| compound | symmetry | theory | result |
|---|---|---|---|
| orthorhombic SrNiNpS3 | Cmcm | DFT-r2SCAN | 3d orbital population per Ni atom (occupied states) 8.9; normalized first moment of the occupied Ni 3d projected density of states about the VBM -1.38 eV; 6d orbital population per Np atom (occupied states) 2.4; 5f orbital population per Np atom (occupied states) 4.1; normalized first moment of the occupied Np 5f projected density of states about the VBM -1.15 eV; 3p orbital population per S atom (occupied states) 4.7 |
| Na2ScPaSe4 | P2/m | DFT-r2SCAN | free-carrier plasma frequency 1.10 eV; Fermi-surface rms average of v_F 1.82 ×10⁵ m/s; λ × ρ_0 77.4 ×10⁻¹⁶ Ω m²; minimum plasma energy ħω_p 0.18 eV; plasma frequency along the direction where it is highest 1.56 eV; ρλ product along the best axis 41.2 ×10⁻¹⁶ Ω m² |